| Crystal | Space group | Case | Functional | Result |
|---|---|---|---|---|
| TaSiC2 | No. 156 | - | rev-vdW-DF2 | volume 12.3 Å3/atom |
| SnSe2 | - | 2D sheet | PBE | average nearest-neighbor distance 2.742 Å; thickness between the outermost atoms 3.187 Å; cell parameter a 3.864 Å; avg. NN distance at the Se site (3 neighbors) 2.742 Å |